At the r2SCAN level, the (100) surface of half-Heusler MgCuBi (space group F-43m) shows an E_surf of 0.75 J m-2. At the r²SCAN+rVV10 level, Cu2GeSTe3Zn(111) surface (space group Cm, #8) shows an E_surf of 0.57 J m-2. According to r²SCAN+rVV10, AgCsSn3(103) surface (space group I4mm, #107) has an E_surf of 0.52 J m-2. According to r2SCAN, perovskite praseodymium scandium oxide(100) surface has an E_surf of 1.34 J m-2. According to r2SCAN, nickel orthovanadate(130) surface (space group Cmce, #64) has an E_surf of 1.14 J m-2. According to r2SCAN, B2FeRh3Ru2Ti2(210) surface (space group Pbam, #55) has an E_surf of 2.60 J m-2. According to r²SCAN+rVV10, Ge2SSe(010) surface (space group Pmc2_1, #26) has an E_surf of 0.33 J m-2. At the r2SCAN level, AlAuNi2(110) surface (space group P4/mmm, #123) (NM calculation) shows an E_surf of 1.57 J m-2. According to r²SCAN+rVV10, copper(II) chromite(001) surface (space group I4_1/amd, #141) (remark: may be polar) has an E_surf of 1.49 J m-2. At the r2SCAN level, the (110) surface of Nb48GaSi15 (space group P1) shows an E_surf of 2.19 J m-2. According to r2SCAN, Heusler Co2MnSn(311) surface has an E_surf of 1.72 J m-2. According to r2SCAN, the (130) surface of Nb3AlN (space group Cmcm) has an E_surf of 1.86 J m-2. According to r²SCAN+rVV10, schafarzikite-type zinc antimonite(210) surface has an E_surf of 0.60 J m-2. According to r2SCAN, the (01-12) surface of Hf8C5 (space group R-3m) has an E_surf of 2.03 J m-2. At the r²SCAN+rVV10 level, AlI6Sb(001) surface (space group P2_1/m, #11) shows an E_surf of 0.06 J m-2. At the r2SCAN level, Pd5Se4(310) surface (space group I4/m, #87) (remark: perhaps lowered by a distortion) shows an E_surf of 0.41 J m-2. According to r2SCAN, Ga3Ta2Zr3(10-11) surface (space group P6_3/mcm, #193) has an E_surf of 2.30 J m-2. At the r²SCAN+rVV10 level, KSbSe2(001) surface (space group P-1, #2) shows an E_surf of 0.26 J m-2. At the r2SCAN level, ditantalum boride(001) surface (space group I4/mcm, #140) shows an E_surf of 3.02 J m-2. According to r2SCAN, the (041) surface of ZnGa (space group Cmcm) has an E_surf of 0.51 J m-2. At the r2SCAN level, the (312) surface of Mn5Fe5Ga2 (space group Cm) shows an E_surf of 1.77 J m-2. According to r2SCAN, O7P2RbY(110) surface (space group P2_1/c, #14) has an E_surf of 0.50 J m-2. At the r2SCAN level, the (20-21) surface of Mn3Al9Si (space group P63/mmc) shows an E_surf of 1.49 J m-2. At the r2SCAN level, the (001) surface of ThCo2Ge2 (space group I4/mmm) shows an E_surf of 1.49 J m-2. According to r2SCAN, As2FeV(102) surface (space group Pmc2_1, #26) has an E_surf of 1.17 J m-2. According to r2SCAN, C3Pb2Zr5(01-15) surface (space group R-3m, #166) has an E_surf of 1.73 J m-2. At the r2SCAN level, HfO32Sn15(011) surface (space group Fmmm, #69) shows an E_surf of 1.47 J m-2. At the r2SCAN level, the (10-11) surface of LaGdO2 (space group R-3m) shows an E_surf of 1.08 J m-2. At the r2SCAN level, the (110) surface of Bi3Al5O12 (space group Ia-3d) shows an E_surf of 1.35 J m-2. According to r2SCAN, La2Pd9Ti(110) surface (space group P4/mmm, #123) has an E_surf of 1.45 J m-2. According to r2SCAN, Fe4Pt5(211) surface (space group I4/mmm, #139) has an E_surf of 2.02 J m-2. According to r²SCAN+rVV10, Ga3IrY2(102) surface (space group Pmc2_1, #26) has an E_surf of 1.49 J m-2.